Computed values

When YIn$_3$AlN$_5$ (No. 160) is calculated with PBEsol (remark: without LO-TO splitting), the highest phonon wavenumber at q = 0 (without LO–TO splitting) is 744 cm-1.